Crystal, Case, Method, Remark, Contribution of the assigned motion to the band [%]
amorphous HfO₂ surface carrying 6.7 × 10¹⁴ OH/cm², "band of the bend of OH bonded to two Hf (mixed with the antisymmetric Hf-O stretch of O bonded to two Hf; the 2nd highest in wavenumber of 4 such; 2 modes per cell) at the reacting site after the step O-H* + HfCl4 → O-HfCl3* + HCl, 1.2 nm² cell", r2SCAN+rVV10, "one small patch, and a learned potential made the glass; the product may have lower forms", 73